Simulation summary

With DD-PBE0 on HSE06 geometries, we obtain for Si on C's site next to interstitial F in 4H-SiC (P63mc) (4H polytype, charge 0, spin 1/2, on the hexagonal site of C, about Cs symmetry, nucleus: Si with 3 C at 1.84 to 1.91 Å, 1 F at 2.07 Å and 1 Si at 2.22 Å, 2.22 Å from the atom with the most spin) (remark: this charge is never the stable one) a spin density integrated over the atom's Voronoi cell of 0.077 electrons. With r2SCAN on HSE06 geometries, we obtain for F on O's site next to Ti on Hf's site in HfO2 (Pca21) (charge -1, spin 1, on the O site with 3 Hf at a mean 2.10 Å, about C1 symmetry, nucleus: F with 1 Ti at 2.20 Å, 2 Hf at 2.20 to 2.23 Å and 1 O at 2.45 Å, part of the defect, 2.2 Å from the atom with the most spin) (remark: the electron may be partly the host's own) a spin density integrated over the atom's Voronoi cell of 0.034 electrons.